Computed values

## H-covered Si(110), reaction GaCl3(g) + H* → GaCl2* + HCl(g) (exchange with a surface group; the two bonds swap partners) at a surface Si atom, 1.25 nm² cell
r2SCAN+rVV10 results
remark: other bonds change too
R(Ga-Si) in the transition-state geometry, new bond: 2.48 Å
R(Cl-H) in the transition-state geometry, new bond: 1.77 Å
TS bond length of the Si–H bond that is cleaved: 1.82 Å
TS bond length of the Ga–Cl bond that is cleaved: 2.32 Å
lower bound on the size of the imaginary frequency along the reaction coordinate at the TS: 725 cm-1